{"formula": "MgZnO2 (Pmc21) with Mo on 3.12% of the Mg sites (6.6×10²⁰ cm⁻³)", "case": "ordered alloy, periodic array of neutral dopants, at the undoped r2SCAN lattice, site symmetry 1, no spin-orbit coupling", "xc": "DFT (r2SCAN)", "remark": "not checked against measurements; another form is close in energy, and other methods may prefer it", "mean energy of the minority-spin Mo d level in the conduction band relative to the VBM [eV]": 4.76, "lower band edge of the minority-spin Mo d states inside the conduction band, above E_V [eV]": 4.34, "highest energy of the minority-spin Mo d-like states in the conduction band above the top of the valence band [eV]": 5.80, "filling fraction of the minority-spin Mo d level resonant with the conduction band [%]": 0.0, "share on Mo of the minority-spin Mo d level in the conduction band [%]": 59}